- CsCrBr$_3$ (space group C2/m): DFT-PBE net magnetization 0.80 μB/atom
- TiRuCoNi (space group F$\bar{4}$3m): PBE+rVV10L net magnetization 0.67 μB/atom
- CuInSn$_2$O$_6$ (space group Pmm2): PBE+U net magnetization 0.02 μB/atom
- V$_3$Mn$_3$B$_4$ (space group Amm2): DFT-PBE net magnetization 0.30 μB/atom
- Cs2Ni2O3F2 (space group C2/m): DFT (r2SCAN) net magnetization 0.00 μB/atom
- NiAs-type CrTe, ε$_{biax}$ = +2.4% in the (11$\bar{2}$0) plane, all other strains zero: DFT-PBEsol net magnetization 1.82 μB/atom; vs measured: unstrained CrTe (P63/mmc): saturation moment per atom = 1.25 μB
- FePd$_3$ (space group P4/mmm), lattice fixed to that of FeCo$_3$: DFT-PBEsol net magnetization 0.73 μB/atom; vs measured: unstrained FePd3 (Cu3Au type, Pm-3m): saturation moment per atom = 1 μB (approximate value)
- KNiSiO$_4$ (space group P6$_3$): PBE+U net magnetization 0.00 μB/atom
- LaCrTeO$_6$ (space group P$\bar{3}$1c): PBE+U net magnetization 0.33 μB/atom
- CsMoMn$_3$O$_9$ (space group P$\bar{6}$c2): DFT (r2SCAN) net magnetization 0.71 μB/atom
- rock-salt GdAs: LDA (VWN) net magnetization 3.49 μB/atom
- CsMnTlO3 (space group Cmcm): PBE+U net magnetization 0.00 μB/atom
- SrVS3 (space group P63/mmc), on the lattice of BaVS3: r²SCAN+rVV10 net magnetization 0.20 μB/atom
- EuAu$_2$Sn (space group Fm$\bar{3}$m), -2.4% (110) biaxial strain: DFT-PBEsol net magnetization 1.70 μB/atom
- CrSn$_2$ (space group P6$_4$22): DFT (r2SCAN) (remark: not the ground state) net magnetization 1.20 μB/atom
- CrPtO$_2$ (space group C2/m), +1% (010) biaxial strain: DFT-PBEsol net magnetization 0.00 μB/atom
- tetragonal lanthanum manganese aluminum selenide (La₂MnAlSe₆) (space group P4/mmm): DFT-PBEsol net magnetization 0.38 μB/atom
- Fe$_2$CoPd (space group P4/mmm): DFT-PBEsol net magnetization 1.92 μB/atom
- CrPS$_4$ (space group C2/m), -2.25% (001) biaxial strain: DFT (r2SCAN) net magnetization 0.50 μB/atom
- Fe4CuNi2 (space group R-3m): WC net magnetization 1.71 μB/atom
- Co$_2$NiAl (space group I4/mmm): DFT-PBEsol net magnetization 0.69 μB/atom
- MnAu$_2$ (space group I4/mmm), ε$_{biax}$ = +3% in the (001) plane, all other strains zero: AM05 net magnetization 1.35 μB/atom; vs measured: unstrained MnAu2 (I4/mmm): saturation moment per atom = 1.16 μB (in a saturating field, field-induced ferromagnetic state, above 20 kOe)
- Mn$_3$Ge (space group Pm$\bar{3}$m), lattice fixed to that of Ni$_3$Ge: MS2 net magnetization 1.27 μB/atom; vs measured: unstrained Mn3Ge (D0_22, I4/mmm): saturation moment per atom = 0.23 μB (298 K, composition Mn3.4Ge)
- ordered Hf$_{0.5}$Ti$_{0.5}$FeH (space group Amm2), +0.8% (001) biaxial strain: DFT-PBE (remark: doubtful) net magnetization 0.06 μB/atom